DFT results

[r2SCAN+rVV10] PaF₅ (space group I4/m, #87): distance to the next conduction band = 0.33 eV, hole mass = 5.3 m_e, hole density of states mass = 8.2 m_e, effective density of valence states at 300 K = 5.8e+20 per cm³, distance to the next valence band = 0.00 eV